Simulation summary

Crystal & Space group & Theory & Remark & Formation energy [eV per atom] \\
\hline
Fe5 Mn3 & R32, rhombohedral & MS-B86bl & doubtful: it relaxed to a cell whose proportions differ from the given one's by over 8% & 0.19 \\